Simulation summary

formula	symmetry	system	theory	mean lateral strain ε$_{lat}$ [%]
ZrWMo$_4$N$_6$	P3m1	[1$\bar{1}$00] axis strained uniaxially by +2.4%	PBEsol	-0.567
Mo$_3$Mn$_3$Pt$_2$	P$\bar{6}$m2	[1$\bar{1}$00] axis strained uniaxially by +0.8%	PBEsol	-0.227